Computed values

Calculations on Sc5HfAl4 (P4/mmm) with r²SCAN yield a formation energy per atom of -0.37 eV atom⁻¹.
Calculations on Sc12Ni6Sn (Im-3, cubic) with r²SCAN yield a formation energy per atom of -0.42 eV atom⁻¹.
With r²SCAN, we obtain for Cu11Mg4O15 (Pm, monoclinic) a formation energy per atom of -1.31 eV atom⁻¹.
Calculations on Ca3AgAu2 (Cmmm) with r²SCAN yield a formation energy per atom of -0.64 eV atom⁻¹.